First-principles data

At the optB86b-vdW on r²SCAN geometries level, Na diffusion by exchange with a vacancy in copper dialuminide (CuAl2) (I4/mcm, no. 140) (substitutional on the Al site, paired with V_Al) (remark: not checked against measurements) shows an impurity–vacancy binding energy (positive if attractive) of 0.97 eV.

According to scalar-relativistic r²SCAN, a single gas-phase pair of neutral B and V atoms (screened-to-unscreened ratio of the internuclear potential, for the lowest state found) (remark: not checked against measurements; r2SCAN's free V atom has a configuration that isn't the lowest in CCSD(T)) has a screening function at an interatomic distance of 1.2 Å of 0.00355, a screening function at an interatomic distance of 1.3 Å of 0.00164, a screening function at an interatomic distance of 1.4 Å of 0.000268, a screening function at an interatomic distance of 1.5 Å of -0.000668 and a screening function at an interatomic distance of 1.6 Å of -0.00125.

According to PBE0-D3(BJ)//ωB97X-D3(BJ), gaseous ZnMe(CF3) (name: methyl(trifluoromethyl)zinc) has a vertical ionization potential of 10.19 eV.

At the transition-state theory on rev-vdW-DF2//r²SCAN+rVV10 level, dimethylbis(methylcyclopentadienyl)hafnium adsorbed on a full inhibitor layer of butanethiol (bound by BuSH + OH* → C4H9S* + H2O; 3.3 per nm²), less one molecule per cell, on amorphous HfO2 film surface with an areal OH density of 6.7/nm² (A = 1.19 nm², P = 10 Pa) (remark: not checked against measurements; one patch of a glass that a learned potential made; with estimated vibrations) shows a log10 of the equilibrium fractional coverage of the molecular (non-dissociated) precursor state at 250 °C, ignoring its reactions of -7.4.

At the transition-state theory on rev-vdW-DF2//r²SCAN+rVV10 (no better than guessing on published processes) level, the initial uptake of GeCl4 with no inhibitor on Si(100) (bare, buckled dimers, p(2×2)) vs. SiO2 (amorphous, 4.1 OH nm⁻²) (at 10 Pa precursor) (remark: this method missed its lab check on sticking probabilities; first steps on ideal surfaces, not a film's selectivity; one patch of a glass that a learned potential made; the reference surface relaxed to a lower form; the slab has a lower form; this approach missed its lab check on selectivity; uptake on SiO2 may be too high; uptake on bare Si may be too low) shows a log10 R_uptake(bare Si) − log10 R_uptake(SiO2) at 400 °C of 6.5, a log10 R_uptake(bare Si) − log10 R_uptake(SiO2) at 500 °C of 5.8 and a log10 R_uptake(bare Si) − log10 R_uptake(SiO2) at 600 °C of 5.3.

At the transition-state theory on optB88-vdW//r²SCAN+rVV10 (no better than guessing on published processes) level, the initial uptake of HfCl4 after the inhibitor CF3COOH (100 Pa; a layer with a one-molecule gap in each cell wherever it stays) on clean Cu(111) compared with amorphous SiO2 with an OH density of 4.1 nm⁻² (at 10 Pa precursor) (remark: r2SCAN+rVV10 missed its lab check on sticking probabilities; first steps on ideal surfaces, not a film's selectivity; one patch of a glass that a learned potential made; the limits are for a further step that takes 1 s or no time; the slab has a lower form; this approach missed its lab check on selectivity; uptake on Cu(111) is rough) shows a lower bound on the uptake rate on Cu(111) relative to that on SiO2 at 150 °C, as log10 of -2.9 and an upper bound of log_10(r_Cu(111)/r_SiO2), r = uptake rate, at 150 °C of -1.2.

At the RPBE//r²SCAN+rVV10 level, the reaction C5H9O* → C4H9* + CO* at a full inhibitor layer of pivalic acid (bound by tBuCOOH → C5H9O* + O* + ½ H2; 2.6 per nm²) on bare Mo(110) (1.54 nm² cell) (remark: r2SCAN+rVV10 missed its lab check on layers' densities and losses; the products may lie far above their lowest places) shows an energy of reaction to the adsorbed products of 1.82 eV.

At the r²SCAN (VASP) level, Ge on Sb's site at the antiphase boundary on (110) in gallium antimonide (GaSb) (F-43m, no. 216) (net charge -1 e) (remark: not checked against measurements) shows an E_seg at the site nearest the fault plane, negative for binding of -0.107 eV.

At the r2SCAN level, C (Fd-3m) (in tension along [211], other stresses relaxed) shows a length of the most stretched C–C bond at 12.5% tensile strain of 1.762 Å and a length of the most stretched C–C bond at 15% tensile strain of 1.846 Å.

At the binary-encounter-Bethe (BEB) theory on Hartree-Fock orbitals with an ωB97M-V threshold level, gaseous InMe(NHtBu) (name: (tert-butylamido)(methyl)indium) (remark: not checked against measurements) shows an electron-impact TICS at 8 eV of 0.198 Å², an electron-impact TICS at 10 eV of 0.682 Å², an electron-impact TICS at 12 eV of 1.43 Å², an electron-impact TICS at 15 eV of 3.14 Å², an electron-impact TICS at 20 eV of 7.47 Å² and an electron-impact TICS at 30 eV of 13.6 Å².

According to LAK on r²SCAN geometries, an O atom (bonded to 1 In and 2 Ga; 3.00 Å from the defect) at an O vacancy holding one H (charge +1; as H on metal; the missing O was bonded to 1 Ga and 3 Zn; nearest metals Zn at 1.8 Å, Zn at 1.9 Å, Zn at 2.6 Å, Ga at 3.0 Å and In at 3.4 Å) in InGaZnO4 in the amorphous state (remark: such values missed their lab check; a learned potential made the glass) has a ¹⁷O quadrupole coupling constant (C_Q) of 5.60 MHz.

At the LAK + Boltzmann transport with a constant mean free path level, AlPtCa (Pnma, no. 62) (r²SCAN meta-GGA geometry, axes labelled c, a, b from longest to shortest) (remark: not checked against measurements) shows a Δρ_⊥/ρ_0 (orbital, averaged over three axes, Bλ = 100 T·nm) of 3.2 %, a Δρ_⊥/ρ_0 (orbital, averaged over three axes, Bλ = 1000 T·nm) of 74 %, a longitudinal orbital MR ratio [ρ(B) − ρ(0)]/ρ(0) at Bℓ = 100 T nm, three-axis mean of 1.7 % and a longitudinal orbital MR ratio [ρ(B) − ρ(0)]/ρ(0) at Bℓ = 1000 T nm, three-axis mean of 30 %.

According to CCSD(T)//ωB97X-D3(BJ), the gas-phase dissociation InEtCl2 → InCl2 + C2H5 (remark: not checked against measurements) has a 0 K bond dissociation energy of 2.54 eV.

At the rev-vdW-DF2 level, the reaction CoH(PF3)2* → CoH(PF3)* + PF3* on Co/Si-terminated CoSi(100) (remark: this method missed its lab check) shows an E_a from the adsorbed reactant of 0.81 eV.

At the RPBE level, Ru self-adatom on hcp Ru(10-11) (unreconstructed, termination with the lowest surface energy) (remark: not checked against measurements) shows an E^f with respect to bulk of 0.71 eV.

According to r²SCAN+rVV10 on rescaled rev-vdW-DF2 geometries, P in place of one Ni atom 3.4 Å below the ferromagnetic Ni(100) surface (remark: the same calculation in rev-vdW-DF2 missed its lab check on pure metals) has a substitution energy of P for Ni (P referenced to gas-phase PH3 minus 3/2 H2, Ni to ferromagnetic bulk Ni) of -1.07 eV and a segregation energy relative to the equivalent site 5.2 Å below the surface (negative if this site is favored) of 0.05 eV.

At the LDA level, a parallel bilayer of BN in Ab Bc stacking (at +2% biaxial strain, sites lettered from the bottom, anions in capitals) (remark: not checked against measurements) shows an interlayer separation measured between the facing planes of atoms of 3.218 Å, an electrostatic potential step Δφ across the slab (vacuum above minus below) of 168.8 mV, an interlayer shear mode of rigid layers of 38.5 cm⁻¹, an interlayer breathing mode of rigid layers of 82.4 cm⁻¹ and a site-averaged interlayer electrostatic potential difference φ_upper − φ_lower of 164.1 mV.

At the rev-vdW-DF2 level, the reaction Al(iPr-amd)(CH3)* → Al(iPr-amd)* + CH3* on Al/Ni-terminated NiAl(110) (iPr-amd: N,N'-diisopropylacetamidinate) (remark: this method puts whole depositions too far uphill) shows a ΔE of reaction with adsorbates at infinite separation of 0.39 eV.

At the LAK on r²SCAN geometries level, Si-site-doped SiGe (F-43m) with 8.7×10²⁰ In atoms per cm³ (3.7% of that sublattice) (periodically doped ordered alloy, neutral impurities, r2SCAN cell parameters from before doping, excluding SOC) (remark: not checked against measurements) shows an ε_v − ε_F for the undoped host with a jellium background at matched hole concentration of 0.320 eV.

At the HSE06 level, Al0.67Sc0.33N (wurtzite), Y content 16.7% of cation sites (σ = 0, monodomain, single SQS configuration, Al24Sc16Y8N48) (remark: not checked against measurements) shows a C11 of 259 GPa, a C12 of 147 GPa, a C13 of 130 GPa, a C33 of 165 GPa and a C44 of 98 GPa.

At the scalar-relativistic Hartree-Fock level, a single gas-phase pair of neutral C and Bi atoms (pair energy minus the sum of the isolated-atom energies, lowest state found) (remark: not checked against measurements; lacks spin-orbit coupling, which matters here) shows an interaction energy ΔE_int at 1.4 Å of 11.19 eV, an interaction energy ΔE_int at 1.5 Å of 6.301 eV, an interaction energy ΔE_int at 1.6 Å of 3.154 eV, an interaction energy ΔE_int at 1.8 Å of -0.003 eV and an interaction energy ΔE_int at 2 Å of -0.971 eV.

At the B3LYP-D4/C-PCM level, the third transition state in the aqueous cleavage of the Si-Si bond of SiH2(OH)-Si(OH)3 (a cluster model of silicon) by water (3 further explicit waters, in pure water, associative path; at this point: 3 H transfers) shows an interatomic distance r(Si-Si) for the bond to the departing group of 3.815 Å and a magnitude of the imaginary wavenumber of 942 cm⁻¹.

At the rev-vdW-DF2//r²SCAN+rVV10 level, butanal adsorbed on bare Pt(111) (1.07 nm² cell) (remark: this method missed its lab check on desorption; its electronic state is in doubt) shows an adsorption energy for molecular (undissociated) adsorption, negative if favourable of -0.64 eV.

According to ωB97M-V/C-PCM//B3LYP-D4, the aqueous cleavage of the Si-O bond of Si(OSiH3)2F-OSiH3 (a cluster model of SiO2) by water (3 further explicit waters, in pure water, associative path) (remark: this method missed its lab check) has a ΔG(isolated reactants → Si–O cleavage TS4) at 25 °C of 55.4 kJ/mol and a G_rel of the product complex (25 °C, reference: infinitely separated reactants) of 34.6 kJ/mol.